Calculated properties

Task: estimate the DFT-r2SCAN result for orthorhombic CaSn2Y (Pmc21, no. 26) (remark: metallic, and in good metals electrons carry most of the heat).
Answer: K/μ 1.63, longitudinal sound velocity 4.35 km s⁻¹, shear wave velocity 2.53 km s⁻¹, average elastic wave velocity v_m 2.80 km s⁻¹, Θ_D 273 K and minimum lattice thermal conductivity 0.56 W m⁻¹ K⁻¹